{"formula": "sodium lithium antimonide (Na2LiSb)", "sg": "No. 216", "xc": "GGA-PBEsol", "volume per atom [A^3/atom]": 22.6}
{"formula": "Pt2Rh", "sg": "P-3m1", "xc": "HSE", "volume per atom [A^3/atom]": 14.6}